DFT results

Compound	Symmetry	Functional	Result
Ca2Ir2Ge	Immm	r2SCAN	formation energy -0.6 eV/atom
monoclinic AuLiF4	C2/c, no. 15	DD-r2SCANH with spin-orbit coupling	computed E_gap 6.8 eV
orthorhombic Al3BO6	Pmn2_1, no. 31	r2SCAN+U	shear modulus G 117 GPa; elastic modulus 291 GPa
hexagonal FeMn4Sb5	P6_3/mmc, no. 194	r2SCAN	density 6.93 g/cm³; E_hull (compound itself excluded from the hull) 33 meV/atom; cohesive energy per atom 3.19 eV/atom; total DOS at the Fermi energy 0.63 per eV per atom